First-principles data

LaNi4Au in F-43m by DFT (r2SCAN) → states at Fermi level with spin-orbit coupling 0.81 per eV per atom
TiNiH3 (titanium nickel hydride) in Cmcm by DFT (r2SCAN) → volume 6.8 Å³/atom